Calculated properties

RPBE on r2SCAN geometries run on Cu (Fm-3m), dissolved Be (remark: the same calculation in r2SCAN missed its lab check on differences between solutes) finished: activation energy for vacancy-mediated diffusion at equilibrium, referenced to the most stable site = 1.50 eV
RPBE on r2SCAN geometries run on Al (Fm-3m), dissolved Ag (remark: the same calculation in r2SCAN missed its lab check on differences between solutes) finished: activation energy for vacancy-mediated diffusion at equilibrium, referenced to the most stable site = 1.10 eV
RPBE on r2SCAN geometries run on W (Pm-3n), dissolved Mn (remark: the same calculation in r2SCAN missed its lab check on differences between solutes) finished: activation energy for vacancy-mediated diffusion at equilibrium, referenced to the most stable site = 6.18 eV
PBEsol on r2SCAN geometries run on Au (Fm-3m), dissolved Sb (remark: the same calculation in r2SCAN missed its lab check on differences between solutes) finished: activation energy for vacancy-mediated diffusion at equilibrium, referenced to the most stable site = 1.19 eV
r²SCAN run on Ta (Im-3m), dissolved La (remark: this method missed its lab check on differences between solutes) finished: activation energy for vacancy-mediated diffusion at equilibrium, referenced to the most stable site = 3.27 eV
PBEsol on r2SCAN geometries run on Os (#194), solute Ag atoms (remark: the same calculation in r2SCAN missed its lab check on differences between solutes) finished: activation energy for vacancy-mediated diffusion at equilibrium, referenced to the most stable site = 6.16 eV
PBEsol on r2SCAN geometries run on Mo (#229), solute Sb atoms (remark: the same calculation in r2SCAN missed its lab check on differences between solutes) finished: activation energy for vacancy-mediated diffusion at equilibrium, referenced to the most stable site = 4.09 eV
r²SCAN run on Ag (#225), solute Li atoms (remark: this method missed its lab check on differences between solutes) finished: activation energy for vacancy-mediated diffusion at equilibrium, referenced to the most stable site = 1.45 eV
PBEsol on r2SCAN geometries run on Ir (#225), solute K atoms (remark: the same calculation in r2SCAN missed its lab check on differences between solutes) finished: activation energy for vacancy-mediated diffusion at equilibrium, referenced to the most stable site = 3.82 eV
r²SCAN run on Hf (P63/mmc), dissolved K (remark: this method missed its lab check on differences between solutes) finished: activation energy for vacancy-mediated diffusion at equilibrium, referenced to the most stable site = 3.15 eV